| Crystal | Case | Theory | Remark | Result |
|---|---|---|---|---|
| surface reaction cyclo[C(CH(CH3)2)CH2CH2CH(CH3)CH2CH2](a) → cyclo[C(CH(CH3)2)CH2CH2CH(CH3)CH2CH](a) + H(a) on the Ru(0001) facet | - | harmonic transition-state theory on RPBE//rev-vdW-DF2 | - | base-10 logarithm of the forward reaction rate constant in s⁻¹ at 200 °C 8.9; base-10 logarithm of the forward reaction rate constant in s⁻¹ at 300 °C 9.7; base-10 logarithm of the forward reaction rate constant in s⁻¹ at 400 °C 10.2; log10 of the reverse rate constant in s⁻¹ at 300 °C, per site at unit coverages 1.7 |
| TaF3* → TaF2* + F* on the Al-terminated Al3Ta(110) surface | - | harmonic transition-state theory on rev-vdW-DF2 | this method missed its lab check on barriers | base-10 logarithm of the forward reaction rate constant in s⁻¹ at 200 °C 9.3; base-10 logarithm of the forward reaction rate constant in s⁻¹ at 300 °C 9.9; base-10 logarithm of the forward reaction rate constant in s⁻¹ at 400 °C 10.4; log10 of the reverse rate constant in s⁻¹ at 300 °C, per site at unit coverages 11.3; log10 γ at 300 °C, γ = reaction probability per gas-surface collision 0.0 |
| the reaction MoHCp2* → MoCp2* + H* on Mo(321) | - | harmonic transition-state theory on optB88-vdW//rev-vdW-DF2 | the same calculation in rev-vdW-DF2 missed its lab check on barriers | base-10 logarithm of the forward reaction rate constant in s⁻¹ at 200 °C 12.6; base-10 logarithm of the forward reaction rate constant in s⁻¹ at 300 °C 12.6; base-10 logarithm of the forward reaction rate constant in s⁻¹ at 400 °C 12.6; log10 of the reverse rate constant in s⁻¹ at 300 °C, per site at unit coverages 10.4 |
| Rh(211) surface reaction cyclo[CH2CH2CH2CHCH2CH2CHCH]* → 1,5-cyclooctadiene* + H* | cod: 1,5-cyclooctadiene | harmonic transition-state theory on RPBE//rev-vdW-DF2 | - | base-10 logarithm of the forward reaction rate constant in s⁻¹ at 200 °C 12.1; base-10 logarithm of the forward reaction rate constant in s⁻¹ at 300 °C 12.4; base-10 logarithm of the forward reaction rate constant in s⁻¹ at 400 °C 12.6; log10 of the reverse rate constant in s⁻¹ at 300 °C, per site at unit coverages 6.4 |
| SiHCl2(a) → SiHCl(a) + Cl(a) on the Ir(111) facet | - | harmonic transition-state theory on optB88-vdW//rev-vdW-DF2 | the same calculation in rev-vdW-DF2 missed its lab check on barriers | base-10 logarithm of the forward reaction rate constant in s⁻¹ at 200 °C 8.4; base-10 logarithm of the forward reaction rate constant in s⁻¹ at 300 °C 9.1; base-10 logarithm of the forward reaction rate constant in s⁻¹ at 400 °C 9.6; log10 of the reverse rate constant in s⁻¹ at 300 °C, per site at unit coverages 6.7 |
| *SiH2CH2CHCH2 → *SiHCH2CHCH2 + *H on the Ni/Si-terminated NiSi(111) facet | - | harmonic transition-state theory on r2SCAN+rVV10//rev-vdW-DF2 | the same calculation in rev-vdW-DF2 missed its lab check on barriers; the barrier may be too low, as DFT didn't follow the whole path | base-10 logarithm of the forward reaction rate constant in s⁻¹ at 200 °C 9.7; base-10 logarithm of the forward reaction rate constant in s⁻¹ at 300 °C 10.3; base-10 logarithm of the forward reaction rate constant in s⁻¹ at 400 °C 10.7 |